Simulation summary

Q: What does DFT-r2SCAN give for ZrNbSi (Ima2, no. 46)?
A: The electrical resistivity at 300 K is 29.1 μΩ cm.

Q: What does DFT-PBEsol give for SrAl₂H₂ (P3̄m1, no. 164) (at the lattice parameters of SrGa₂H₂)?
A: The electrical resistivity at 300 K is 18.2 μΩ cm.